HSE06 on r2SCAN geometries gives an O atom (bonded to 4 Zn; 3.97 Å from the defect) at an O vacancy with one H 3.6 Å away (charge -1; as H on metal; the missing O was bonded to 2 In and 2 Zn; the metals nearest to the vacant site are In at 1.8 Å, In at 2.1 Å, Zn at 2.3 Å, Zn at 2.4 Å and In at 3.5 Å) in amorphous In-Ga-Zn oxide (In:Ga:Zn = 1:1:4) (remark: such values missed their lab check; a learned potential made the glass; it may ionize in a larger cell; metals trap two of the electrons, and in HSE06 such forms are almost never as stable as charge +1) a ¹⁷O C_Q of 2.17 MHz.
HISS gives a complex of Al-site Hf and a N-site vacancy in 2H-aluminum nitride (spin-polarized, total moment 1 μB at charge state -1 and 0 μB at charge state -2) (remark: such barriers missed their lab check, and real ones can be far lower) a classical barrier to electron trapping by the defect in charge state -1, from configuration-coordinate curves of 0.10 eV and a Marcus barrier height for electron trapping at the defect with charge -1 of 0.09 eV.
hybrid DFT (HSE06) predicts that an O-vacancy center plus extra F in the near-interface region of the GeO2/Ge(001) structure (0.4 Å into the a-GeO2 from interface 1) (remark: one site in one model; this method missed its lab check) has an a_iso (73Ge, atom with the most spin, q = 0) of -297.2 MHz.
r2SCAN+rVV10 with HSE06 band edges predicts that Sb-site Re in monoclinic BiSbTe3 in P2/m (atomically ordered alloy) (remark: an unsure finite-size correction; spin-orbit coupling matters here, and is left out; less sure for a partly filled d or f shell; this method missed its lab check) has a (1+/0) charge transition level above the VBM of 0.46 eV and a (1+/0) charge transition level below the CBM of 0.15 eV.
hybrid DFT (HSE06) predicts that La on Zr's site next to interstitial H in HfZrO4 in Pc (polar orthorhombic phase, Hf and Zr in alternate (001) planes, charge +1, spin 1/2, about C1 symmetry, nucleus: O with 1 O at 2.07 Å, 2 Hf at 2.19 to 2.34 Å and 2 Zr at 2.22 to 2.26 Å, 2.07 Å from the atom with the most spin) (remark: a lower, rearranged state exists) has an isotropic hyperfine parameter a for ¹⁷O of -74.1 MHz, a ¹⁷O dipolar hyperfine coupling T (A∥ = a_iso + 2T) of -66.2 MHz, a ¹⁷O CQ of -6.50 MHz, a nuclear quadrupole coupling asymmetry η of 0.21, a local spin population from Voronoi analysis of 0.405 electrons and a s contribution to the site's PAW-sphere spin magnetisation of 0.012 electrons.
harmonic transition-state theory on r2SCAN+rVV10//rev-vdW-DF2 predicts that the reaction Ir(acac)3* → Ir(CH3C(O)CC(CH3)O)(acac)2* + H* on Ir(111) precovered with 3.7 NH per nm² (1.61 nm² cell, acac: acetylacetonate) (remark: the same calculation in rev-vdW-DF2 missed its lab check on clean surfaces' barriers; the layer has a lower arrangement that the search missed; the layer rearranges into a higher form than its reference, and a lower one may exist; the search may have missed a lower arrangement of the layer; may be too fast, as any rise to the separated fragments isn't counted) has a log10 of the forward rate coefficient in s⁻¹ at 200 °C of 7.6, a log10 of the forward rate coefficient in s⁻¹ at 300 °C of 8.6 and a log10 of the forward rate coefficient in s⁻¹ at 400 °C of 9.3.
hybrid DFT (HSE06) predicts that interstitial H near the a-La2O3/a-SiO2 interface (layer: amorphous La2O3, distance from interface 1: 4.0 Å, bonded atoms: 1 La + 1 O (charge +1), 3 La (charge -1)) (remark: one site in one model) has a net spin magnetic moment in charge state -1 of 0.00 μ_B, a shortest interatomic distance from the H atom to a bonded neighbour, La, charge state -1 of 2.436 Å and an IAO charge of the H atom, charge state -1 of -0.28 e.
LAK with a full core hole on r2SCAN geometries predicts that an O atom (neighbours Ga at 1.82 Å (which has 4 O), Zn at 1.94 Å (4 O), Zn at 1.96 Å (4 O)) in amorphous InGaZnO4 of low density (5.24 g/cm³) (defect-free, quenched sample 7, 1 eV broadening, energy scale calibrated to ZnO's measured peak) (remark: such values missed their lab check; a learned potential made the glass) has an O K-edge XANES onset energy at σ = 0.25 Mb of 532.05 eV, an E_centroid (O K-edge XAS, 528–548 eV) of 538.47 eV, an O K-edge XAS peak position (1st of 3 peaks) of 535.5 eV, an energy of the 2nd of 3 peaks in the O K-edge XANES of 537.9 eV and a hν at O K-edge XAS peak 3 of 3 of 545.6 eV.
HISS gives substitutional N on an O site with added F near the amorphous Al2O3/amorphous InGaZnO4 interface (2.5 Å into the a-InGaZnO4 from interface 1) (remark: one site in one model; shallow levels aren't counted; includes a wider rearrangement of the stack; a more oxidized form may be more stable) a lowest-formation-energy charge state with the Fermi level at the valence band edge of amorphous InGaZnO4 of 4 e.
DD-RSH-CAM predicts that Pt on Cd's site in wurtzite CdS in P63mc (remark: spin-orbit coupling matters here, and is left out; less sure for a partly filled d or f shell) has a (1+/0) charge transition level above the VBM of 1.06 eV, a (1+/0) charge transition level below the CBM of 1.75 eV, a (0/1−) charge transition level above the VBM of 2.19 eV and a (0/1−) charge transition level below the CBM of 0.62 eV.
DFT (r2SCAN) predicts that H interstitial in amorphous In-Sn-O (In:Sn = 5:1) (charge -1, hydroxyl O bonded to In at 2.10 and 2.12 Å, next O at 2.39 Å from H) (remark: a learned potential made the glass; this method's wavenumbers just missed their lab check) has an O-H stretching mode frequency (harmonic) of 3685 1/cm, an O–H bond length of 0.969 Å and a Bader charge of the hydrogen atom of 0.61 e.
r2SCAN on r2SCAN+rVV10 geometries gives a C atom (in C2H5; bonded to 3 H and C, and to Ta of the surface) of reacted ZnEt2 (split into C2H5Zn (on Ta) and C2H5 (on Ta)) on clean Ta(110) (areal coverage of 0.81 per square nanometer) (remark: other products may be lower) a ground-state Bader charge of C of -0.09 e, a Bader atomic charge q(C) in the core-hole final state, hole charge counted of -1.13 e and a Bader electrons gained by the adsorbate upon core-hole creation (overestimates the charge transfer) of 0.58.
RPBE//rev-vdW-DF2 predicts that the elementary step SiHCl3* → SiCl3* + H* on the Cl-precovered (6.3 per nm²) Si-terminated PtSi(011) surface, axes b < a < c (cell cross-section 1.58 nm^2) (remark: the surface itself rearranges; the clean surface was searched harder than the layer) has an ETS(covered) − ETS(clean), both relative to the gas phase of 2.05 eV.
PBE0-D3(BJ)//ωB97X-D3(BJ) gives the gas-phase dissociative ionization e⁻ + Ti(NMe2)3(O2CH) → Ti(NMe2)3⁺ + O2CH + 2 e⁻ (remark: not checked against measurements) a thermodynamic energy threshold E_thr at 0 K of 10.39 eV.
DFT (r2SCAN) predicts that an O vacancy with added NH near the interface of HfO2/SiO2 on Si(001) (model 2) (0.0 Å into the Si from interface 1, the upper (001) face of Si against SiO2) (remark: one site in one model; not checked against measurements) has a passivation energy with atoms taken from or released to N2 and H2 molecules, EF at mid-gap of Si (negative exothermic) of -2.19 eV and a passivation energy using NH3, liberating H2, negative when exothermic, with EF at gap centre of Si of -1.20 eV.
B3LYP-D4/C-PCM predicts that the second transition state in the aqueous cleavage of the Si-O bond of Si(OH)3-OB(OH)2 (a cluster model of borosilicate glass) by H2F3⁻ (3 further explicit waters, etchant at 1 mol/L, associative path; at this point: Si-O breaks and 2 H transfers) has a length of the Si–O bond to the leaving group of 1.932 Å and a modulus of the imaginary frequency ωi of 674 1/cm.
r2SCAN ΔSCF on r2SCAN+rVV10 geometries gives a surface Ti atom (bonded to 5 N, and to Cl of the adsorbate; 0.1 Å above the adsorbate-free surface's top heavy atom) beside the adsorbed product of the step BCl3 → BCl2* + Cl* on clean TiN(100) (areal coverage of 0.86 per square nanometer) (remark: its lab check passed, but had no case like this; the product may have lower forms) a ΔBE(Ti 2p3/2) vs. the substrate peak of 0.54 eV, a Ti 2p3/2 core-level shift excluding final-state screening, relative to the same line of the substrate of 0.61 eV and a final-state (screening) contribution to the Ti 2p3/2 binding energy shift from the substrate line of -0.07 eV.
harmonic transition-state theory on RPBE//rev-vdW-DF2 predicts that the dissociation of adsorbed O3 into adsorbed O2 and O on CO-precovered Rh(111) (9.9 CO per nm²) (cell cross-section 1.01 nm^2) has a log₁₀(k_−1/s⁻¹), reverse step, per site with θ = 1 for each reacting adsorbate, T = 300 °C of -1.7 and a base-10 logarithm of the reaction probability per incident gas molecule at 300 °C, if not blocked by the layer of 0.0.
RPBE predicts that a Ga dangling bond back-bonded to three N atoms near the interface of SiO2 on the polar faces of Al0.25Ga0.75N (0.6 Å into the Al0.25Ga0.75N from interface 1, the metal face, (0001), of Al0.25Ga0.75N against SiO2, total charge 0, reaction: among the atoms of Ga• + NH3, a step that breaks N-H and forms Ga-H) (remark: one path at one site in one model; a more direct path may be much lower; not checked against measurements) has a forward energy barrier of 1.44 eV and a reverse reaction barrier of 0.08 eV.
rev-vdW-DF2 with spin-orbit coupling gives a 6-layer stack of MoS2 in AbA BcB CaC AbA CaC AbA stacking (sites lettered from the bottom, anions in capitals) (remark: not checked against measurements) a ΔV (electrostatic potential averaged over atomic sites, layer 2 − layer 1, counted from the bottom) of -53.0 mV, a ΔV (electrostatic potential averaged over atomic sites, layer 3 − layer 2, counted from the bottom) of -63.2 mV, a ΔV (electrostatic potential averaged over atomic sites, layer 4 − layer 3, counted from the bottom) of -61.6 mV, a ΔV (electrostatic potential averaged over atomic sites, layer 5 − layer 4, counted from the bottom) of 60.1 mV and a ΔV (electrostatic potential averaged over atomic sites, layer 6 − layer 5, counted from the bottom) of -70.2 mV.
DFT (r2SCAN) predicts that an In atom (bonded to 5 O; to 6 O without the defect; 1.81 Å from the defect) at an O vacancy (charge +2; the missing O was bonded to 4 In; nearest metals In at 1.8 Å, In at 2.4 Å, In at 2.9 Å, In at 3.0 Å and Zn at 3.2 Å) in amorphous oxide of In and Zn in the atomic ratio 5:1 (remark: such values missed their lab check, which had only other elements; a learned potential made the glass) has a ¹¹⁵In NQCC (C_Q) of -197 MHz and an asymmetry parameter of the nuclear quadrupole interaction of 0.80.
RPBE + harmonic transition-state theory on rescaled r2SCAN geometries and vibrations predicts that Cl hopping between interstitial positions in hexagonal tantalum diboride in P6/mmm (fast-diffusion direction, almost isotropic) (remark: not checked against measurements; the real crystal is probably full of vacancies, unlike this ideal one; the small cell strains the interstitial, raising its energy; the small cell strains the saddle, raising its energy; most of the impurity would be trapped at vacancies, so a measured diffusivity would be lower) has a log10 diffusivity (m²/s, T = 100 °C) of -18.2, a log10 diffusivity (m²/s, T = 400 °C) of -13.2, a log10 diffusivity (m²/s, T = 800 °C) of -10.8, an apparent activation energy of the diffusion coefficient at 400 °C of 0.84 eV and a common logarithm of the diffusion frequency factor D₀ in m²/s at 400 °C of -6.9.
r2SCAN+rVV10 with HSE06 band edges gives Mg-site Na in tetragonal ZnMgSe2 in P-4m2 (alloy with ordered site occupancies, growth conditions best suited to forming the defect, μ_Na − μ_Na(elemental) = -1.92 eV, μ_Mg − μ_Mg(elemental) = -2.87 eV) (remark: not checked against measurements) an energy of formation for net charge +1 with the electron chemical potential at the VBM of 1.25 eV, an energy of formation for net charge -1 with the electron chemical potential at the VBM of 2.05 eV and an E_form (EF at midgap) of 0.58 eV.
r2SCAN-D4//ωB97X-D3(BJ) gives the gas-phase reaction Cu(dmap)2 + OH → Cu(CH3N(CH3)CH2C(CH3)O)(dmap) + H2O (dmap: 1-dimethylamino-2-propoxide) (remark: the same calculation in ωB97M-V missed its lab check on activation energies; spin-contaminated) an enthalpy of the singlet transition state relative to the separated reactants at 298 K of -104.1 kJ/mol.